Calculations on Al on In's site with added H near the interface of amorphous HfO2 on amorphous In2O3 (3.0 Å into the amorphous In2O3 from interface 1) with TASK (remark: one site in one model; shallow levels aren't counted) yield a most stable defect charge state with the Fermi energy at the amorphous In2O3 valence-band edge of 3 e and an equilibrium defect charge in the n-type limit, EF = EC of amorphous In2O3 of 1 e.